Crystal & Symmetry & Case & Functional & Formation enthalpy [eV] \\
\hline
Pb4C3Ge & P-4m2 & neutral C-on-Pb antisite (next to 2 C), 32-atom cell, from the pure elements & r2SCAN & -1.38 \\